First-principles data

Compound & Symmetry & Case & Theory & Remark & Work function [eV] \\
\hline
intermetallic TiCo5 & Cmmm, no. 65 & (100) slab, 5.2 Å thin film & optB88-vdW & doubtful & 4.22 \\
intermetallic Au2AgZn & R-3m, no. 166 & (11-20) slab, 13.1 Å thin film & HISS & - & 4.41 \\